Crystal  Space group  Case  Functional  ⟨δ⟩ relative to Ir metal [mm/s]
V4Ir5Al  P4/mmm  193Ir Mössbauer spectrum  r²SCAN  1.05
Ir5Ga6  Immm  193Ir Mössbauer spectroscopy  r²SCAN  -0.96
Co2Rh4Ir5  C2/m  193Ir Mössbauer spectroscopy  r²SCAN  0.48
CoIr2  Cmcm  193Ir Mössbauer spectrum  r²SCAN  0.51
LaIr5  P6/mmm  193Ir Mössbauer spectroscopy  r²SCAN  0.80
Y6Ir5  Immm  193Ir Mössbauer spectrum  r²SCAN  1.64
Y2Ir3PdGa4  P-4m2  193Ir Mössbauer spectroscopy  r²SCAN  0.71
Ca2Ir2GaSn3  Cm  193Ir Mössbauer spectroscopy  r²SCAN  0.09
Mg4Ir2AlSi  P-6m2  193Ir Mössbauer spectrum  r²SCAN  0.82
CaIrP  Pmc21  193Ir Mössbauer spectroscopy  r²SCAN  0.66
Ba7Ir12B12  R-3m  193Ir Mössbauer spectrum  r²SCAN  0.83
Zr2CrNiIr2Al2  P-4m2  193Ir Mössbauer spectroscopy  r²SCAN  0.88
La2NiIr3Sb4  P-4m2  193Ir Mössbauer spectroscopy  r²SCAN  -0.25
Sc2Ir5GaB2  P4/mbm  193Ir Mössbauer spectroscopy  r²SCAN  -0.20
Ir8In  I4/mmm  193Ir Mössbauer spectrum  r²SCAN  -0.20
LaIr2SnAs  P4/nmm  193Ir Mössbauer spectroscopy  r²SCAN  -0.32